1. Hf$_2$TiSe$_2$Te$_4$, As substituting for Te (next to 3 Hf) in a sheet, 1 out of 12: v2-sregTM work function φ 5.31 eV
2. In$_2$AlN$_3$ in P-3m1, (10-10) surface, d$_{slab}$ = 5.4 Å: r²SCAN work function φ 5.12 eV
3. Pt$_4$Si in P4/nmm, (100) surface, d$_{slab}$ = 5.9 Å: PBEsol work function φ 5.39 eV
4. PdGa in P213, (001) surface, 7.3 Å film: r²SCAN+D3(BJ)-ATM work function φ 4.53 eV
5. HfAuCuIn in F-43m, (110) surface, d$_{slab}$ = 4.6 Å: mTASK work function φ 3.62 eV
6. Mn5ZnGa2 in I4/mmm, (100) surface, 9.4 Å film: HSE06 (remark: doubtful) work function φ 4.26 eV
7. Mn$_2$Ga$_5$ in P4/mbm, (100) surface, d$_{slab}$ = 13.0 Å: BEEF-vdW work function φ 4.32 eV
8. Pd$_2$SnP in Pnma, (010) surface, d$_{slab}$ = 9.2 Å: PBEsol work function φ 4.68 eV